DFT results

Q: What does WC give for Ca2PdSe (R-3m)?
A: The theoretical band gap is 0.4 eV.

Task: estimate the HSE06 result for Ca4ZnAl (P4/mmm).
Answer: theoretical band gap 0.0 eV

Q: What does HSE06 give for tetragonal NbNiCu2 (#99)?
A: The theoretical band gap is 0.0 eV.

Task: estimate the HSE06 result for orthorhombic Zr3Ge3Ta2C2 (#69).
Answer: theoretical band gap 0.0 eV

Q: What does DD-RSH-CAM give for monoclinic ordered Ba0.375Sr0.625Si2 (#6)?
A: The theoretical band gap is 1.3 eV.

Task: estimate the PBEsol result for tetragonal K2TaSCl5 (#107).
Answer: theoretical band gap 2.1 eV

Q: What does PBEsol+D3(BJ) give for monoclinic Sr6As3I2Cl (#12) (remark: doubtful: the result may owe much to the strain of another method's geometry)?
A: The theoretical band gap is 1.4 eV.

Task: estimate the PBEsol result for B3 BeTe.
Answer: theoretical band gap 1.8 eV
Experimentally, BeTe (F-43m) has a band gap of 2.8 eV.

Q: What does evGW0@r2SCAN give for rhombohedral ordered In0.4Ga0.4Al0.2As (#160) (keeping the In2Ga2AlP5 lattice)?
A: The theoretical band gap is 1.5 eV.

Q: What does mBEEF give for Zn6S5Se (P31m)?
A: The theoretical band gap is 2.9 eV.

Task: estimate the rev-vdW-DF2 result for monoclinic Cs2AuInH6 (#8).
Answer: theoretical band gap 3.5 eV

Q: What does mBEEF give for Lu3N2 (P-3m1)?
A: The theoretical band gap is 0.0 eV.

Task: estimate the HSE06 result for monoclinic Sr2Ca4TeSe5 (#5).
Answer: theoretical band gap 2.8 eV

Task: estimate the DD-r2SCANH+SOC result for rhombohedral Sc2Te3 (#167).
Answer: theoretical band gap 0.8 eV

Task: estimate the HSE06 result for hexagonal ScCu2Ga3 (#191).
Answer: theoretical band gap 0.0 eV

Task: estimate the HSE12s result for Sc3AlN4 (I4/mmm) (at 10 GPa).
Answer: theoretical band gap 1.5 eV